Task: estimate the r2SCAN meta-GGA result for Bi₃InO₆ (R-3).
Answer: calculated lowest direct bandgap 2.77 eV and calculated band gap including spin-orbit coupling 2.49 eV

Task: estimate the r2SCAN+rVV10 result for YInBr₆ (C2).
Answer: calculated lowest direct bandgap 3.12 eV

Q: What does r2SCAN+rVV10 give for (H₃O)₂MgZr₂(SO₄)₆·2H₂O (P1)?
A: The calculated lowest direct bandgap is 2.98 eV.

Task: estimate the r2SCAN meta-GGA result for Gd₅Ru₂O₁₂ (C2/m).
Answer: calculated lowest direct bandgap 1.20 eV